[DFT-r2SCAN] cubic ThGe₃ (No. 221): V/N = 21.1 Å3/atom
[r2SCAN+U+rVV10] orthorhombic ScCrO₃ (No. 62): V/N = 9.9 Å3/atom